Computed values

Q: What does DFT (PBEsol) give for Cd₃ZnS₃Te (#156) (+2% [11-20] uniaxial strain, lateral dimensions fixed)?
A: The energy relative to the unstrained cell is 1.809 meV/atom and the uniaxial stress, positive in tension is 1.433 GPa.